Calculated properties

[r2SCAN+U] Cd2CoTeO6 in P2_1/c, monoclinic: volume = 11.6 A^3/atom
[r²SCAN] Be2SnSiP4 in I-4: volume = 18.2 A^3/atom
[r²SCAN] SrLa4Pt4 in Pnma, orthorhombic, without spin polarization: volume = 26.5 A^3/atom
[r2SCAN+rVV10] potassium magnesium carbonate in R-3m, rhombohedral: volume = 11.7 A^3/atom